Task: estimate the HSE result for a neutral Ca interstitial in Ca2HfPt7P3 [I-4m2] (26-atom cell).
Answer: density of states within about 0.4 eV of the Fermi level 0.260 states/eV per atom

Q: What does r²SCAN give for In₂Ga₂TeS₃ [Fmm2]?
A: The density is 4.777 g/cm³, the mean distance to the nearest neighbour is 2.548 Å, the lattice constant a is 6.232 Å, the lattice constant b is 11.50 Å, the lattice constant c is 11.50 Å and the mean distance from Te to its 2 nearest neighbours is 2.629 Å.

Q: What does rev-vdW-DF2+SOC give for Sr2NiF6 [P-3m1]?
A: The magnetic moment is 0.22 μB/atom.

Task: estimate the GGA-PBEsol result for a neutral vacancy on the Pt sublattice (VPt) in RhPt₃Sb₈ (rhodium platinum antimonide) [R3̄] (supercell size: 24 atoms).
Answer: density of states within about 0.4 eV of the Fermi level 0.430 states/eV per atom

Q: What does MACE-MPA-0 (machine-learned potential) give for YSc₄Pd₅ intermetallic [P4/mmm]?
A: The volume is 18.9 Å³/atom.

Q: What does r2SCAN+D3(BJ)-ATM give for the (11-20) surface of BaOsF6 [R-3] (11.2 Å film)?
A: The largest spin moment on one atom is 1.187 μB.

Q: What does r²SCAN give for a neutral Pd interstitial (Pdᵢ) in SrPd₄Si₂ (strontium palladium silicide) [P4₂/mnm] (28-atom cell, chemical potentials of the pure elements)?
A: The formation energy is 2.32 eV.

Task: estimate the r²SCAN result for Co2CuAl2 [I4/mmm].
Answer: density of states within about 0.2 eV of the Fermi level 0.692 states/eV per atom, spin polarisation near the Fermi level -60.36 % and largest spin moment on one atom 1.490 μB

Task: estimate the r²SCAN result for the (001) face of CaNi₂In₂ intermetallic [C2/m] (film 9.7 angstroms in thickness) (remark: doubtful).
Answer: density of states within about 0.2 eV of the Fermi level 0.656 states/eV per atom

Q: What does r2SCAN+D3(BJ) give for As substituting for Te (next to 1 Cd and 3 Zn) in CdZn2Te3 [Cmc21] (1 in 18)?
A: The calculated widest gap near the Fermi level is 1.537 eV and the calculated gap between filled and empty levels is 0.000 eV.

Q: What does GGA-PBEsol give for HfTaGaC (hafnium tantalum gallium carbide) [P3̄m1]?
A: The bulk modulus is 176 GPa.

Q: What does r²SCAN give for the (110) surface of Y3CoTe [P21/m] (10.4 Å film) (remark: doubtful: it includes the strain energy of another functional's geometry)?
A: The surface energy is 1.16 J/m2.